{"compound": "27R-SiC", "space_group": "R3m", "method": "r2SCAN meta-GGA", "valence-band hole effective mass within the ab plane [m_0]": 1.2, "hole mass parallel to the c-axis [m_0]": 2.0, "experimental value": "SiC (4H, P63mc): hole mass = 0.66 m_e (in the basal plane, uppermost valence band, optically detected cyclotron resonance), hole mass = 1.75 m_e (along c, uppermost valence band, optically detected cyclotron resonance)"}
{"compound": "As4Cd2SiSn", "space_group": "I-42m", "method": "r2SCAN+rVV10", "real part ε1 of the complex permittivity for 633 nm light": 12, "optical dielectric constant (imaginary part, 633 nm)": 5.0}
{"compound": "Al3CoY8", "space_group": "P63mc", "method": "r2SCAN meta-GGA", "average Bader volume of Y [Å^3]": 19.8, "average Bader volume of Co [Å^3]": 34.9, "average Bader volume of Al [Å^3]": 40.1}
{"compound": "As2FeO8Sc", "space_group": "I-4m2", "method": "r2SCAN+U", "ratio of bulk to shear moduli (K/G)": 2.28, "longitudinal sound velocity vL [km/s]": 7.50, "S-wave velocity VS [km/s]": 3.95, "mean acoustic wave velocity [km/s]": 4.41, "Debye temp. [K]": 588, "κ_min [W/m-K]": 1.7}
{"compound": "Rh5VZn2", "space_group": "I4/mmm", "method": "r2SCAN meta-GGA", "average Bader volume of V [Å^3]": 9.1, "average Bader volume of Rh [Å^3]": 15.3, "average Bader volume of Zn [Å^3]": 10.8}
{"compound": "As4Ba2Na4Sr", "space_group": "Immm", "method": "r2SCAN+rVV10", "calculated energy band gap [eV]": 0.39}
{"compound": "Sc4RuCu", "space_group": "P4/mmm", "method": "r2SCAN meta-GGA", "3d-projected electron count per Sc site in the occupied bands": 1.8, "Sc 3d-band center vs. EF (occupied states) [eV]": -1.60, "4d-projected electron count per Ru site in the occupied bands": 7.5, "Ru 4d-band center vs. EF (occupied states) [eV]": -2.24, "3d-projected electron count per Cu site in the occupied bands": 9.7, "Cu 3d-band center vs. EF (occupied states) [eV]": -3.47}
{"compound": "AgBr6Cu", "space_group": "P-1", "method": "r2SCAN+rVV10", "net spin moment [μB/atom]": 0.00}